DFT results

Compound  Space group  Method  Result
Y2Pd3Ga4  Cmce, No. 64  r²SCAN  calculated bandgap 0.0 eV
AgCu3S2  Ibam, No. 72  r²SCAN  electric field gradient (EFG) Vzz at silver nuclei 5.01 ×10²¹ V/m²; electric field gradient asymmetry η at the silver nucleus 0.21; electric field gradient (EFG) Vzz at sulfur nuclei -2.57 ×10²¹ V/m²; electric field gradient asymmetry η at the sulfur nucleus 0.93; magnitude of the S quadrupole coupling constant 4.31 MHz; highest zero-field quadrupole resonance frequency of the S nuclei 2.45 MHz
MgNi6In5  Immm, No. 71  r²SCAN  mean Bader charge on magnesium atoms 1.59 e; mean Bader charge on nickel atoms -0.49 e; mean Bader charge on indium atoms 0.27 e
La6Co2Pt  P-31m  r2SCAN+rVV10  width of the photon-energy range with hyperbolic dispersion 0.00 eV; average interband ε₂ between 800 and 2500 nm 39
BaNi2Bi2  I4/mmm  r²SCAN  occupation n_5p per Ba atom 6.0; Ba 5p-band center vs. EF (occupied states) -13.93 eV; occupation n_3d per Ni atom 9.0; Ni 3d-band center vs. EF (occupied states) -1.54 eV; occupation n_6s per Bi atom 1.8; Bi 6s-band center vs. EF (occupied states) -11.33 eV
Sc5HfAg4  P4/mmm  r²SCAN  width of the photon-energy range with hyperbolic dispersion 0.00 eV; average interband ε₂ between 800 and 2500 nm 31
NpPuS3  Pnma  r²SCAN  plasma frequency 0.29 eV; vF,rms 1.51 ×10⁵ m/s; plasma frequency along the direction where it is lowest 0.17 eV; maximum plasma frequency 0.42 eV; figure of merit ρλ along the optimal transport axis 589 ×10⁻¹⁶ Ω m²; transport spin polarisation 100 %
La2OSe2  Ibam, No. 72  r²SCAN  E_hull 6 meV per atom; E_coh 6.02 eV/atom; crystal density 6.12 g/cm^3
Sc4SbN3  P63/mmc, No. 194  r²SCAN  worst-axis ρ0λ 28.4 ×10⁻¹⁶ Ω m²
Bi4Ru2O11  P-1, No. 2  r2SCAN shifted to the HSE06 gap  calculated onset energy in excess of the band gap Eg 0.09 eV; optical absorption edge at 10 μm⁻¹ (direct transitions only) 1.89 eV; direct optical absorption coefficient α at λ = 589 nm 16 per μm; ideal solar cell efficiency for a 0.5 μm thick absorber with direct absorption only 29.4 %
Cs2Co(CO3)2  C2/m  r2SCAN+U+rVV10 shifted to the HSE06 gap  refractive index at 589 nm normal to the ab plane 1.62; index of refraction at 3° to the a-axis for a wavelength of 589 nm 1.77; refractive index n along [010] at λ = 589 nm 1.78
CaCu2GaSi  Imm2  r²SCAN  partial DOS of Ca 3d states at EF per eV and Ca atom 0.36; partial DOS of Cu 3d states at EF per eV and Cu atom 0.11; partial DOS of Ga 4s states at EF per eV and Ga atom 0.054; partial DOS of Ga 4p states at EF per eV and Ga atom 0.30; partial DOS of Si 3p states at EF per eV and Si atom 0.41
Rb2PbCd2Te4  C2/m, No. 12  HSE06  calculated bandgap 1.8 eV
LaAg7Al5  Imm2, No. 44  r²SCAN  L* 84; CIELAB a* -1; color parameter b* 4; CIELAB chroma C* 4
Ba4(HF2)(PF6)3F4  P-1, No. 2  r²SCAN  elastic constant C24 0.6 GPa; elastic constant C25 1.2 GPa; elastic constant C26 1.3 GPa; elastic constant C34 1.0 GPa; elastic constant C35 -0.7 GPa; elastic constant C36 4.0 GPa
CuZnPtO4  Imma, No. 74  r²SCAN  mh* (∥ c) 2.9 mₑ; hole effective mass along [100] 6.9 mₑ; m*h,b 13 mₑ